Simulation summary

With rev-vdW-DF2//r²SCAN+rVV10, we obtain for the reaction HfCp2Me2 → Hf(C5H5)2Me* + Me* (HfCp2Me2 = bis(cyclopentadienyl)dimethylhafnium) at a full inhibitor layer of acetic acid (bound by AcOH → C2H3O2* + ½ H2; 7.4 per nm²), less one molecule per cell, on clean W(110) (1.48 nm² of surface per supercell) (remark: not checked against measurements; from a constrained structure, not a true saddle; the inhibitors move aside, over an unknown barrier) a ΔE‡ relative to the separated reactants of 5.23 eV, a reaction barrier from the adsorbed state of 5.63 eV and a shift of the transition-state energy by the inhibitor, inhibited less uninhibited surface, each at its best site of 7.11 eV. With optB88-vdW//r²SCAN+rVV10, we obtain for the reaction W(CO)6 → W(CO)5* + CO at a full inhibitor layer of (dimethylamino)trimethylsilane (bound by SiMe3(NMe2) + H* → SiC3H9* + C2H7N; 2.8 per nm²), less one molecule per cell, on amorphous SiO₂ film surface with an areal OH density of 4.1/nm² (1.45 nm² of surface per supercell) (remark: not checked against measurements; one patch of a glass that a learned potential made; the slab has a lower form) a ΔE‡ relative to the separated reactants of 0.81 eV, a reaction barrier from the adsorbed state of 1.61 eV, a shift of the transition-state energy by the inhibitor, inhibited less uninhibited surface, each at its best site of 0.48 eV, an energy of the adsorbed products relative to the separated reactants of 0.46 eV and a reaction energy from the separated reactants to the separated products of 0.69 eV. Calculations on the reaction O-[C3H9Si]* + HfI4 → O-HfI3* + [C3H9Si]I at a full inhibitor layer of (dimethylamino)trimethylsilane (bound by SiMe3(NMe2) + H* → SiC3H9* + C2H7N; 2.5 per nm²), less one molecule per cell, on amorphous HfO2 with 6.7 OH per nm² (1.19 nm² cell) with optB88-vdW//r²SCAN+rVV10 (remark: not checked against measurements; one patch of a glass that a learned potential made) yield a ΔE‡ relative to the separated reactants of 0.02 eV, a reaction barrier from the adsorbed state of 1.27 eV, an energy of the adsorbed products relative to the separated reactants of -1.07 eV and a reaction energy from the separated reactants to the separated products of -0.47 eV. With optB88-vdW//r²SCAN+rVV10, we obtain for the reaction [CHO2]* + MoCl5 → Cl* + [CHO2]MoCl4 at a full inhibitor layer of HCOOH (bound by HCOOH + NH2* → CHO2* + NH3; 4.3 per nm²), less one molecule per cell, on amorphous Si3N4 with 4.3 NH2 and 4.3 NH per nm² (1.16 nm² cell) (remark: not checked against measurements; an unconfirmed saddle; its edge-sharing tetrahedra may be unusually reactive; one patch of a glass that a learned potential made; the slab has a lower form) a ΔE‡ relative to the separated reactants of 0.33 eV and a reaction barrier from the adsorbed state of 1.67 eV.